Zn3Sc2Si [Fmmm] by HISS → density of states within about 0.4 eV of the Fermi energy 0.414 states/eV per atom
Au3PdKC6N6 [P312] by BEEF-vdW (remark: doubtful: a missing or small moment may come from starting with too little spin, or none) → density of states within about 0.4 eV of the Fermi energy 0.330 states/eV per atom
Zr2TiHfO2 [P1] by WC → density of states within about 0.4 eV of the Fermi energy 0.390 states/eV per atom
PtMnTe [R3m] by DFT (PBEsol) → density of states within about 0.4 eV of the Fermi energy 0.326 states/eV per atom, largest single-site spin moment (m_max) 4.040 Bohr magnetons
Bi4GaSe7 [P-3m1] by r2SCAN+rVV10 → density of states within about 0.4 eV of the Fermi energy 0.231 states/eV per atom
Fe7SnAl4 [P-3m1] by OFR2 → density of states within about 0.4 eV of the Fermi energy 0.726 states/eV per atom, spin polarization P close to the Fermi level -24.57 %, largest single-site spin moment (m_max) 2.313 Bohr magnetons
Al3Co6MoTi2 [P4/mmm] by DFT (PBEsol) → density of states within about 0.4 eV of the Fermi energy 0.767 states/eV per atom, spin polarization P close to the Fermi level 7.99 %, largest single-site spin moment (m_max) 0.465 Bohr magnetons
Cu2GeTe3 [Cc] by MS1 → density of states within about 0.4 eV of the Fermi energy 0.210 states/eV per atom